Calculated properties

MgPbSnSe3 (space group P3m1, #156), Ga_Sn defect, 1 in every 4 substituted / HSE06 (remark: doubtful: the moment doesn't fit the electron count, so bands are partly filled on this k-mesh) / calculated gap between filled and empty levels: 0.000 eV / net spin moment of the cell: 0.750 μB / largest spin moment on one atom: 0.193 μB
Al2Se5 (space group C2/m, #12) / HSE06+D3 / volume: 25.7 Å³/atom
n = 2 Ruddlesden–Popper Sr3Ti2O7, Sn_Ti defect, 1 in every 8 substituted / r²SCAN / substitution energy: 5.10 eV
TiVC(1 0 0) surface (space group I-4m2, #119), film thickness 6.2 Å / PBEsol / work function: 3.84 eV
La3NiAl5 (space group P-62m, #189) / PBEsol / bulk modulus: 67 GPa
Rh5Al (space group Cmmm, #65), Pb_Al defect, 1 in every 6 substituted / PBEsol / substitution energy: 2.43 eV
InGa2N2As (space group P3m1), neutral Ga vacancy (next to 4 As), 48-atom cell / PBEsol (remark: doubtful) / net spin moment of the cell: 0.333 μB / largest spin moment on one atom: 0.048 μB
BaV2P4O14 (space group P-1), Cl substituting for O (site 5 of 7), 1 in 28 / HSE06 (remark: doubtful) / calculated widest gap near the Fermi level: 1.308 eV